{"formula": "Zr4Fe2In5", "sg": "P2/m", "xc": "DFT-r2SCAN", "electrons per atom (filled shells, Zr 4d)": 3.1, "band centre from the Fermi level (filled shells, Zr 4d) [eV]": -1.95, "electrons per atom (filled shells, Fe 3d)": 6.8, "band centre from the Fermi level (filled shells, Fe 3d) [eV]": -1.98, "electrons per atom (filled shells, In 5s)": 1.1, "band centre from the Fermi level (filled shells, In 5s) [eV]": -5.86}
{"formula": "Ba2Pd6ZnGe", "sg": "C2/m", "xc": "DFT-r2SCAN", "electrons per atom (filled shells, Ge 4s)": 1.5, "band centre from the Fermi level (filled shells, Ge 4s) [eV]": -9.07, "electrons per atom (filled shells, Ge 4p)": 2.9, "band centre from the Fermi level (filled shells, Ge 4p) [eV]": -3.23}
{"formula": "CdNp2F11", "sg": "Ibam", "xc": "r2SCAN+U", "electrons per atom (filled shells, Cd 4d)": 9.9, "band centre from the Fermi level (filled shells, Cd 4d) [eV]": -6.86, "electrons per atom (filled shells, Np 6d)": 1.2, "band centre from the Fermi level (filled shells, Np 6d) [eV]": -4.96, "electrons per atom (filled shells, Np 5f)": 3.4, "band centre from the Fermi level (filled shells, Np 5f) [eV]": -2.07}
{"formula": "CuPdF4", "sg": "Pnc2", "xc": "r2SCAN+U", "electrons per atom (filled shells, Cu 3d)": 9.1, "band centre from the valence band top (filled shells, Cu 3d) [eV]": -3.73, "electrons per atom (filled shells, Pd 4d)": 8.3, "band centre from the valence band top (filled shells, Pd 4d) [eV]": -1.87, "electrons per atom (filled shells, F 2p)": 5.7, "band centre from the valence band top (filled shells, F 2p) [eV]": -4.13}
{"formula": "CuC2O2N2H10Cl2", "sg": "P-1", "xc": "r2SCAN+rVV10", "electrons per atom (filled shells, N 2p)": 3.5, "band centre from the valence band top (filled shells, N 2p) [eV]": -6.33, "electrons per atom (filled shells, H 1s)": 0.5, "band centre from the valence band top (filled shells, H 1s) [eV]": -5.64, "electrons per atom (filled shells, Cu 3d)": 9.3, "band centre from the valence band top (filled shells, Cu 3d) [eV]": -2.13}
{"formula": "Pb3SnSe4", "sg": "P4/mmm", "xc": "r2SCAN+rVV10", "electrons per atom (filled shells, Pb 6s)": 1.9, "band centre from the Fermi level (filled shells, Pb 6s) [eV]": -8.09, "electrons per atom (filled shells, Pb 6p)": 1.6, "electrons per atom (filled shells, Sn 5s)": 1.9, "band centre from the Fermi level (filled shells, Sn 5s) [eV]": -6.31, "electrons per atom (filled shells, Sn 5p)": 1.7}
{"formula": "La2Fe3Ge5", "sg": "C2/m", "xc": "DFT-r2SCAN", "electrons per atom (filled shells, La 5d)": 2.4, "band centre from the Fermi level (filled shells, La 5d) [eV]": -2.87, "electrons per atom (filled shells, La 4f)": 0.2, "band centre from the Fermi level (filled shells, La 4f) [eV]": -1.75, "electrons per atom (filled shells, Fe 3d)": 6.8, "band centre from the Fermi level (filled shells, Fe 3d) [eV]": -2.42}
{"formula": "Sc2OsPt", "sg": "Fm-3m", "xc": "DFT-r2SCAN", "electrons per atom (filled shells, Sc 3d)": 1.9, "band centre from the Fermi level (filled shells, Sc 3d) [eV]": -2.71, "electrons per atom (filled shells, Os 5d)": 7.3, "band centre from the Fermi level (filled shells, Os 5d) [eV]": -2.14, "electrons per atom (filled shells, Pt 5d)": 8.9, "band centre from the Fermi level (filled shells, Pt 5d) [eV]": -4.08}